Calculated properties

At the DFT-r2SCAN level, an In atom (bonded to 6 O; to 5 O without the defect; 3.24 Å from the defect) at interstitial H (charge -1; as a hydroxyl; nearest metals Zn at 2.4 Å, In at 2.6 Å, In at 2.7 Å, Zn at 2.8 Å and In at 2.9 Å) in amorphous oxide of In and Zn in the atomic ratio 2:1 (remark: not checked against measurements; a learned potential made the glass; it may ionize in a larger cell; metals trap two of the electrons, and in HSE06 such forms are almost never as stable as charge +1; includes a lasting rearrangement of the glass; without the cell's charged background, about 0.2 eV higher per unit of positive charge; with the core hole its sign may differ) shows a ΔEB(In 1s, initial state) with respect to the pristine-film In average of 0.18 eV and an In 1s binding energy shift in the initial-state approximation, relative to the same atom without the defect of 0.21 eV.

According to DFT-r2SCAN, an In atom (bonded to 6 O; 2.85 Å from the defect) at interstitial H (charge +1; as a hydroxyl; nearest metals Ga at 2.4 Å, In at 2.5 Å, In at 2.8 Å, In at 2.9 Å and In at 3.0 Å) in a-In–Ga–Zn–O with cation ratio In:Ga:Zn = 3:2:1 (remark: not checked against measurements; a learned potential made the glass; without the cell's charged background, about 0.2 eV higher per unit of positive charge; with the core hole its sign may differ) has a ΔEB(In 1s, initial state) with respect to the pristine-film In average of 0.39 eV and an In 1s binding energy shift in the initial-state approximation, relative to the same atom without the defect of 0.41 eV.